We ran r2SCAN on the (211) surface of Fe5BeB2 (space group I4/mcm) and found that its surface formation energy is 2.93 J m-2.

When Ir₃NiCoLa(11-22) surface (space group P-6m2, hexagonal) is calculated with r2SCAN, the surface formation energy is 2.23 J m-2.

We ran r2SCAN on the (01-15) surface of LaCuRe2O6 (space group R32) (remark: may be polar) and found that its surface formation energy is 1.05 J m-2.

When W₃Mn₁₁N₁₄(001) surface (space group C2, monoclinic) is calculated with r2SCAN, the surface formation energy is 1.72 J m-2.

We ran r2SCAN on Rh2O3(II)-type Ga₂O₃(100) surface and found that its surface formation energy is 1.35 J m-2.

We ran r2SCAN on the (116) surface of Ca2MgMn2O2N2 (space group I4/mmm) (remark: may be polar) and found that its surface formation energy is 1.26 J m-2.

When the (011) surface of Sn2Ge (space group C2/m) is calculated with r2SCAN, the surface formation energy is 0.78 J m-2.

When NaAgSn₂F₁₀·2H₂O(001) surface (space group C2/m, monoclinic) is calculated with r2SCAN, the surface formation energy is 0.18 J m-2.